Computed values

compound  symmetry  method  real relative permittivity (n² − k²) at 633 nm  dielectric loss factor ε″ at 633 nm wavelength
tetragonal Ca2Pd3GeSi4  P-4m2  r²SCAN  -4.3  17
YPt7Ge2  I4/mmm  r²SCAN  4.8  27